First-principles data

scheelite O4SrW (#88) / LAK / formation energy -2.98 eV/atom; vs observed: formation enthalpy = -398.3 kcal/mol (298 K)
2H-MoSe2 / r²SCANh / formation energy -0.77 eV/atom; vs observed: formation enthalpy = -234.4 kJ/mol (298 K, fluorine combustion calorimetry)
Al2NiY (#63) / rev-vdW-DF2 / formation energy -0.68 eV/atom
galena (PbS) / PBEsol / formation energy -0.55 eV/atom; vs observed: formation enthalpy = -24 kcal/mol (galena, 298 K)
AuLa (#62) / rVV10 / formation energy -0.85 eV/atom
HfInPd2 (#225) / optB88-vdW / formation energy -0.68 eV/atom
H9K2Re (#189) / r2SCAN / formation energy -0.33 eV/atom
LaNi (#63) / PBE / formation energy -0.33 eV/atom; vs observed: formation enthalpy = -49.6 kJ/mol (CrB type)
XA-type CoFe2Si / revPBE+D3 / formation energy -0.48 eV/atom
CdS4Tm2 thiospinel / PBE+D3 / formation energy -1.74 eV/atom
CdMoO6Te (#113) / optB88-vdW / formation energy -1.69 eV/atom
cubic BaO3Ti / r2SCAN / formation energy -3.36 eV/atom; vs observed: BaO3Ti (P4mm): formation enthalpy = -1653 kJ/mol (298 K)
hardystonite (Ca2O7Si2Zn) / HSE06+D3 / formation energy -2.93 eV/atom
Br2Fe (#164) / BEEF-vdW, with its ensemble's spread / formation energy -0.48 eV/atom; vs observed: formation enthalpy = -249.8 kJ/mol, or -0.863 eV/atom (298 K)
CdCl2-type Cl2Ni / BEEF-vdW, with its ensemble's spread / formation energy -0.77 eV/atom; vs observed: formation enthalpy = -75.5 kcal/mol (298 K)
CSnTi2 MAX phase / HSE06, corrected for spin-orbit coupling / formation energy -0.81 eV/atom
β-CdO3Te (#62) / RPBE (remark: it relaxed far from the starting structure) / formation energy -0.96 eV/atom; vs observed: CdO3Te (phase not stated): formation enthalpy = -645.6 kJ/mol (crystalline)
alpha-Al2O3 (#167) / revTPSS / formation energy -3.09 eV/atom; vs observed: formation enthalpy = -3.4613 eV/atom (α, 298 K)
CaMg2 (#194) / B3LYP / formation energy -0.14 eV/atom; vs observed: formation enthalpy = -40.2 kJ/mol (Laves phase, 298 K, Sn solution calorimetry)
2-MnP4 / rVV10 / formation energy -0.33 eV/atom
PbFCl-type ClFSr / HSE06 / formation energy -3.41 eV/atom
Ag2I4MoO14 (#15) / B3LYP / formation energy -0.52 eV/atom
CdCs2Se8Sn3 (#19) / LDA / formation energy -0.62 eV/atom
full-Heusler Ru2SiV / PBEsol / formation energy -0.59 eV/atom